Computed values

| crystal | space group | theory | remark | result |
|---|---|---|---|---|
| Al12Ga36N48 containing oxygen as an impurity | - | HSE (32% exact exchange) with Kumagai-Oba charge correction | - | depth of E(+/−) -0.172 eV; correlation energy U of the defect center 0.415 eV |
| InK4Cl5 | I4/m | HSE06 | - | theoretical direct gap Eg^dir 4.01 eV |
| Po2O7S | Pmn2_1 | r²SCAN | - | calculated density 6.68 g/cm^3; energy relative to competing phases -64 meV atom⁻¹; cohesive energy 3.99 eV/atom |
| ScLa3O6 | Ia-3 | r²SCAN | - | formation energy per atom -3.65 eV/atom |
| CuInSe2, doped with 10^20.3 cm⁻³ Zn, grown at 950 °C with anion share 0.8 and copper share 1 | - | HSE with 33% exact exchange | in holes, at the solubility limit | log10 of the doping limit per cubic centimeter 20.08 |
| GaAs with 4×10¹⁴ cm⁻³ Si at +0.3% strain | - | VASP (r²SCAN) | - | EB 25.6 meV; root mean square (RMS) radius 3.83 nm; freeze-out temp. 49.5 K |
| Pt2Ba(10-11) | P6/mmm | r²SCAN+rVV10 | - | surface energy 1.20 J m⁻² |
| K2Ge2O3 | I2_13 | r²SCAN | - | average volume per atom 18.4 Å³ per atom |
| Ni3Ta2Si | P6_3/mmc | r²SCAN | - | average volume per atom 12.8 Å³ per atom |
| Ge:Ga (N_Ga = 10^20.12 cm⁻³, T_growth = 600 °C) | - | VASP (PBEsol with hybrid band edges) | in holes, at the solubility limit | log10 of the doping limit per cubic centimeter 20.39 |
| HfGeSe(001) | P4/nmm | r²SCAN+rVV10 | - | workfunction 4.72 eV |
| ordered fcc (L1_2) Al3Sc at a degree of Sc richness of 0.2 | - | VASP (PBEsol) | - | share of {100} facets 31.6 %; share of the leading facets 34.5 %; average WF 4.23 eV; averaged surface stress 1.69 N/m |